Calculated properties

According to RPBE + transition-state theory with a kT/h prefactor, regular Hf–O bond near the interface between amorphous In3GaZn2O8 and amorphous HfO2 on top of it (1.7 Å into the amorphous HfO2 from interface 2, total charge 0, reaction: Hf-O + H2 → Hf-H + H-O) (remark: one path at one site in one model; not checked against measurements) has a log10 of the forward rate constant (s⁻¹) from the ZPE-corrected barrier at 125 °C of 0.2, a log10 of the forward rate constant (s⁻¹) from the ZPE-corrected barrier at 400 °C of 5.6, a decadic logarithm of the ZPVE-corrected rate constant of the reverse reaction in s⁻¹ at 125 °C of 8.6 and a decadic logarithm of the ZPVE-corrected rate constant of the reverse reaction in s⁻¹ at 400 °C of 10.6.
According to harmonic transition-state theory on RPBE//rev-vdW-DF2, the reaction Mo(N(CH3)2)* → Mo(CH3NCH2)* + H* on Si-terminated tetragonal MoSi2(112) (remark: the barrier may be too low, as DFT didn't follow the whole path) has a base-10 logarithm of the forward reaction rate constant in s⁻¹ at 200 °C of 7.5, a base-10 logarithm of the forward reaction rate constant in s⁻¹ at 300 °C of 8.4, a base-10 logarithm of the forward reaction rate constant in s⁻¹ at 400 °C of 9.1 and a log10 of the site-normalized backward rate constant in s⁻¹ at unit coverages, 300 °C of 6.1.
At the RPBE//rev-vdW-DF2 level, adsorbed BHI2 on Mo(110) (remark: the same calculation in rev-vdW-DF2 missed its lab check; some starts fell apart, so it may be short-lived) shows an adsorption energy (negative values indicate binding) of -0.33 eV and a formation energy (gas-phase references: HI, BH3, H2) of -1.48 eV.
According to rev-vdW-DF2//r2SCAN+rVV10, the reaction N(surface) + 3/2 F2(g) → 3 F(surface) + 1/2 N2(g) on fluorine-modified β-Si3N4(10-10), obtained from the clean surface by replacing 4.5 N/nm² with 3 F apiece (1.32 nm² surface cell) (remark: not checked against measurements; a rebuilt layer, which a real surface needn't reach) has a ΔE_r averaged over coverage from 0 to this value of -12.70 eV.
According to harmonic transition-state theory on r2SCAN+rVV10//rev-vdW-DF2, the reaction Si2* → 2 Si* on Si-terminated TaSi2(10-12) (remark: the same calculation in rev-vdW-DF2 missed its lab check on barriers; the surface itself rearranges; the saddle has no imaginary mode on a rigid slab) has a base-10 logarithm of the forward reaction rate constant in s⁻¹ at 200 °C of 4.0, a base-10 logarithm of the forward reaction rate constant in s⁻¹ at 300 °C of 5.6 and a base-10 logarithm of the forward reaction rate constant in s⁻¹ at 400 °C of 6.7.
At the PBEsol on r2SCAN geometries level, an extra Ru atom in amorphous Ti35Al15N50 (relaxed from the largest voids, mean over sites) (remark: the same calculation in r2SCAN missed its lab check; a learned potential made the glass; single hops understate the barrier to diffusion) shows a lowest hopping barrier (single jump) of 1.33 eV and a dissolution energy at the saddle point of the lowest-barrier hop, relative to bulk Ru of 2.45 eV.
According to r2SCAN-D4/SMD//B3LYP-D4, the aqueous oxidation of the Si-Si bond of SiH(GeH3)2-SiH3 (a cluster model of SiGe) by HO2⁻ (stepwise oxidation mechanism, 3 additional explicit waters, etchant concentration 1 mol/L) (remark: this method missed its lab check) has a ΔG of the reactant complex vs. separated reactants (25 °C) of 28.0 kJ/mol, an activation free energy from the separated reactants to the first transition state (Si–O bond formation) at 25 °C of 37.4 kJ/mol, a ΔG of the pre-cleavage intermediate measured from the separated reactants at 25 °C of 17.4 kJ/mol, a Gibbs free energy change from the free reactants to the second transition state (Si–O bond forms as the Si–Si and O–O bonds break) at 25 °C of 20.5 kJ/mol and a ΔG(separated reactants → product complex) at 25 °C of -475.4 kJ/mol.
According to LAK on r2SCAN geometries, an O atom (bonded to 2 Ga; to 1 In and 2 Ga without the defect; 2.71 Å from the defect) at an O vacancy holding one H (charge -1; as H on metal; the missing O was bonded to 1 In, 1 Ga and 2 Zn; nearest metals Zn at 2.0 Å, Ga at 2.0 Å, In at 2.1 Å, Zn at 2.3 Å and Zn at 3.4 Å) in amorphous phase of In-Ga-Zn-O with 1:1:2 cation stoichiometry (remark: such values missed their lab check; a learned potential made the glass; it may ionize in a larger cell; metals trap two of the electrons, and in HSE06 such forms are almost never as stable as charge +1) has a ¹⁷O NMR quadrupolar coupling parameter C_Q of -4.41 MHz.
At the transition-state theory on r2SCAN+rVV10 level, HfCl4 adsorbed on α-cristobalite SiO2(101) with 4.9 single silanols per nm² (1.63 nm² cell) (remark: not checked against measurements) shows an Arrhenius activation energy of molecular desorption at 250 °C of 1.10 eV, a log10 of the prefactor of molecular desorption in s⁻¹ at 250 °C of 17.9, a log10 k_des (k_des in s⁻¹) for desorption of the intact molecule at 150 °C of 4.8, a log10 k_des (k_des in s⁻¹) for desorption of the intact molecule at 250 °C of 7.3, a log10 k_des (k_des in s⁻¹) for desorption of the intact molecule at 350 °C of 9.0 and a log10 k_des (k_des in s⁻¹) for desorption of the intact molecule at 450 °C of 10.2.
At the r2SCAN + Boltzmann transport with a constant relaxation time level, orthorhombic IrGa2 in No. 63 (r2SCAN-relaxed structure, a < c < b) (remark: this method missed its lab check on Hall coefficients for a constant mean free path; the mean Hall coefficient's sign depends on the scattering that is assumed; so anisotropic that a polycrystal's value can lie far from the mean) shows an ordinary R_H at 295 K (H ∥ a, low-field limit, negative if electron-like) of -6.65 ×10⁻¹⁰ m³/C, an ordinary Hall effect (OHE) coefficient in a weak b-axis magnetic field at 295 K (negative for electrons) of 3.06 ×10⁻¹⁰ m³/C, a weak-field ordinary Hall constant at 295 K for a c-axis field (positive if hole-like) of 2.77 ×10⁻¹⁰ m³/C and a directionally averaged low-field Hall coefficient R_0 at T = 295 K of -0.274 ×10⁻¹⁰ m³/C.
According to transition-state theory on PBE0-D3(BJ) on r2SCAN+rVV10 geometries, one NH3 molecule in hydrogenated amorphous silicon carbonitride (SiCN:H) with 39% H (modelled as Si36N22C28H54) (remark: not checked against measurements; the glass is a bond-switching model; may hold only below about 10^4 Pa; uncertain by an order of magnitude or more; a real film may be far more permeable; in some cells a lower path may be missing) has a log10 P (P in mol m⁻¹ s⁻¹ Pa⁻¹, dilute gas, 25 °C, median of 5 cells) of -19.4.
At the PBE0-D3(BJ)//ωB97X-D3(BJ) level, gaseous GaI (name: gallium monoiodide) (remark: not checked against measurements; probably a little low, as the bonds to iodine come out too short) shows a vertical first electron affinity of 0.39 eV and a vertical detachment energy (VDE) of the anion of 0.61 eV.
At the RPBE on rescaled rev-vdW-DF2 geometries level, F in place of one Al atom in the top plane of the Al(111) surface (F relaxes off the site) (remark: the same calculation in rev-vdW-DF2 missed its lab check on pure metals) shows a substitution energy of F for Al (F referenced to gas-phase HF minus ½ H2, Al to solid Al) of -0.99 eV and an energy change on moving the impurity to this site from an equivalent site 4.7 Å below the surface of -1.56 eV.
At the harmonic transition-state theory on optB88-vdW//rev-vdW-DF2 level, the step Al(acac)_ad → Al_ad + acac_ad on the Rh(111) slab (acac: acetylacetonate) (remark: the same calculation in rev-vdW-DF2 missed its lab check on barriers) shows a base-10 logarithm of the forward reaction rate constant in s⁻¹ at 200 °C of -7.0, a base-10 logarithm of the forward reaction rate constant in s⁻¹ at 300 °C of -3.8, a base-10 logarithm of the forward reaction rate constant in s⁻¹ at 400 °C of -1.6 and a log10 of the site-normalized backward rate constant in s⁻¹ at unit coverages, 300 °C of 9.8.
At the transition-state theory on rev-vdW-DF2//r2SCAN+rVV10 level, the reaction O-[C3H9Si]* + HfCpCl3 → O-Hf(C5H5)Cl2* + [C3H9Si]Cl (HfCpCl3 = trichloro(cyclopentadienyl)hafnium) at a full inhibitor layer of (dimethylamino)trimethylsilane (bound by SiMe3(NMe2) + H* → SiC3H9* + C2H7N; 2.5 per nm²), less one molecule per cell, on a-HfO2 with a surface OH coverage of 6.7 per nm² (cell footprint 1.19 nm², gas pressure set to 10 Pa) (remark: not checked against measurements; one patch of a glass that a learned potential made; with estimated vibrations) shows a lg(r_net / s⁻¹) per site, competing pathways excluded, T = 150 °C of -15.8, a lg(r_net / s⁻¹) per site, competing pathways excluded, T = 250 °C of -13.4 and a lg(r_net / s⁻¹) per site, competing pathways excluded, T = 350 °C of -11.7.
According to a collision-limit estimate on ωB97M(2)//PBE0-D3(BJ), the gas-phase reaction SiH3(Me-amd) → SiH2(Me-amd) + H (Me-amd: N,N'-dimethylacetamidinato) (remark: not checked against measurements) has an upper-limit estimate of log10(k_∞ / s⁻¹) at T = 200 °C of -25.4, an upper-limit estimate of log10(k_∞ / s⁻¹) at T = 300 °C of -18.0 and an upper-limit estimate of log10(k_∞ / s⁻¹) at T = 400 °C of -12.7.
At the PBE0-D3(BJ)//ωB97X-D3(BJ) level, the gas-phase ligand-exchange reaction GaF3 + Si2H6 → GaHF2 + SiH3SiH2F (remark: not checked against measurements) shows a Δ‡H at 298 K (singlet PES, referenced to separated reactants) of 1.6 kJ/mol.
At the DFT (PBEsol) level, an Pt(110) substrate with a pseudomorphic Co coating (remark: the same calculation in r2SCAN+rVV10 missed its lab check on wetting; a layer relaxed to another structure in this method) shows a formation energy per atom of monolayer 2 relative to the unstrained bulk metal of 0.77 eV.
At the transition-state theory with Eckart tunneling on CCSD(T)//ωB97X-D3(BJ) level, the gas-phase reaction RuO4 + SiH3OH → RuO3(OSiH3)(OH) (second reactant: a molecular model of a lone silanol, in its smallest model; surface modeled: silica) (remark: not checked against measurements; its basis overbinds saddles with such heavy atoms, so the barrier is probably too low) shows a log10 rate constant (cm3 molecule-1 s-1, 100 °C, high-P limit) of -29.5, a log10 rate constant (cm3 molecule-1 s-1, 200 °C, high-P limit) of -26.2, a log10 rate constant (cm3 molecule-1 s-1, 300 °C, high-P limit) of -24.1 and a log10 rate constant (cm3 molecule-1 s-1, 400 °C, high-P limit) of -22.5.
At the r2SCAN+rVV10 with HSE06 band edges level, Re on B's site in h-BN in P63/mmc shows a most positive stable charge of 2 e and a lowest thermodynamically stable charge state of -2 e.
According to DFT (r2SCAN), an O atom (bonded to 1 Ga and 2 Zn; 2.66 Å from the defect) at interstitial H (charge -1; as H on metal; nearest metals Zn at 1.6 Å, Zn at 1.7 Å, In at 3.2 Å, In at 3.4 Å and Zn at 3.4 Å) in InGaZnO4 in a low-density amorphous state at 5.53 g/cm³ (remark: such values missed their lab check; a learned potential made the glass; usually not the lowest form at this charge) has a ¹⁷O NMR quadrupolar coupling parameter C_Q of 6.19 MHz and an asymmetry η_Q of the quadrupole coupling tensor of 0.31.
According to HSE06 on r2SCAN geometries, a Zn atom (bonded to 5 O; 2.45 Å from the defect) at interstitial H (charge -1; as a hydroxyl; nearest metals Zn at 2.5 Å, Zn at 2.6 Å, Zn at 2.7 Å, Ga at 2.8 Å and Ga at 2.8 Å) in amorphous phase of In-Ga-Zn-O with 1:3:6 cation stoichiometry (remark: such values missed their lab check; a learned potential made the glass; metals trap two of the electrons, and in HSE06 such forms are almost never as stable as charge +1) has a ⁶⁷Zn C_Q of 11.8 MHz.
According to scalar-relativistic LDA, a two-atom system of uncharged Sb and Te in free space (zero of energy at infinitely separated atoms, lowest electronic state obtained) (remark: not checked against measurements) has an interaction energy at a separation of 0.8 Å of 753.6 eV, an interaction energy at a separation of 0.9 Å of 478.9 eV, an interaction energy at a separation of 1 Å of 303.6 eV, an interaction energy at a separation of 1.1 Å of 194.6 eV, an interaction energy at a separation of 1.2 Å of 126.8 eV and an interaction energy at a separation of 1.3 Å of 83.78 eV.
According to DD-PBE0, one added water molecule (whole or as two hydroxyls) in amorphous In-Ga-Zn oxide (In:Ga:Zn = 1:2:1) (at a site beside a void where it rests at charge 0 as two hydroxyls, with O bonded to Ga at 1.83 Å, In at 2.09 Å, and O bonded to In at 2.13 Å, In at 2.28 Å) (remark: a learned potential made the glass; not checked against measurements, and a related check on crystals missed; one site in one model) has a total energy of the two-hydroxyl configuration minus that of the molecular configuration of -0.62 eV.
At the r2SCAN+rVV10 level, a free-standing (101) film of 12 cation layers cut from monoclinic (P21/c) Hf0.5Zr0.5O2 (Hf and Zr in alternate planes, bare) (remark: not checked against measurements) shows a CN_eff (cation layer 1 from the surface, two-face average) of 4.8, a CN_eff (cation layer 2 from the surface, two-face average) of 5.9, a CN_eff (cation layer 3 from the surface, two-face average) of 6.8, a CN_eff (cation layer 4 from the surface, two-face average) of 6.7, a CN_eff (cation layer 5 from the surface, two-face average) of 6.7 and a CN_eff (cation layer 6 from the surface, two-face average) of 6.7.
At the r2SCAN+rVV10 level, initially bare AlN(10-10), after adsorbing 8.6 Cl per nm² (0.93 nm² cell) (remark: a rebuilt layer, which a real surface needn't reach) shows a number of broken back bonds per cell of 4.
According to RPBE, a Ga dangling bond (backed by three N) near the interface of SiO2 on the polar faces of GaN (0.7 Å into the GaN from interface 1, the Ga face, (0001), of GaN against SiO2, total charge 0, reaction: Ga-H → bare Ga + H on a nearby anion) (remark: one path at one site in one model; the end is hardly a minimum; not checked against measurements) has a reverse reaction barrier of 0.03 eV and a ΔE = E_final − E_initial of 1.42 eV.
At the a collision-limit estimate on ωB97M-V//PBE0-D3(BJ) level, the gas-phase reaction AlMe2Et → AlMeEt + Me (remark: not checked against measurements) shows an upper-limit estimate of log10(k_∞ / s⁻¹) at T = 200 °C of -22.0, an upper-limit estimate of log10(k_∞ / s⁻¹) at T = 300 °C of -15.1 and an upper-limit estimate of log10(k_∞ / s⁻¹) at T = 400 °C of -10.3.
According to B3LYP-D4/C-PCM, the second transition state in the aqueous cleavage of the Si-N bond of Si(NH2)2F-NHSiH3 (a cluster model of silicon nitride) by water (helped by acetic acid) (3 further explicit waters, etchant at 1 mol/L, associative path; at this point: H transfer) has a Si-N bond distance (bond to the leaving group) of 1.727 Å and an imaginary frequency (absolute value) of 691 1/cm.
At the DFT (r2SCAN) level, HfO2 in the tetragonal P42/nmc structure with Gd replacing 6.25% of the cations and F replacing 3.12% of the anions (stress-free, Hf30Gd2O62F2 SQS supercell, one configuration) (remark: not checked against measurements; the tetragonal cell is distorted, and is tetragonal only on average) shows an average high-frequency dielectric constant ε_∞ of 4.62.
At the r2SCAN with HSE06 band edges level, a Nb atom occupying a Si lattice site (NbSi) in sinoite (Si2ON2) (remark: a charge may not be stable; the carriers may be the host's own; this method missed its lab check) shows a lowest thermodynamically stable charge state of -3 e.
According to r2SCAN-D4//ωB97X-D3(BJ), the gas-phase dissociative electron attachment e⁻ + Sc(NCO)3 → Sc(NCO)2⁻ + NCO (remark: not checked against measurements) has a 0 K thermochemical threshold energy of 3.76 eV.